DFT results

compound & space group & case & theory & result \\
\hline
monoclinic CaCuSbTe$_3$ & P2$_1$/m & - & SG4 & volume per atom 27.9 Å3/atom \\
Ta2CrTe6 & C2/m & - & r2SCAN+rVV10 & net magnetic moment μ 0.38 Bohr magnetons per atom \\
AuCoS2 & P2/c & - & optB88-vdW & volume per atom 17.1 Å3/atom \\
WV3S4Se2Te2 & P3m1 & on the lattice of WMo3S4Se2Te2 & PBEsol+DMFT & largest persistent d-electron local moment in the paramagnet 0.749 Bohr magnetons; max. d-shell μ$_{inst}$ 1.966 Bohr magnetons; m*/m$_{band}$ 1.632 \\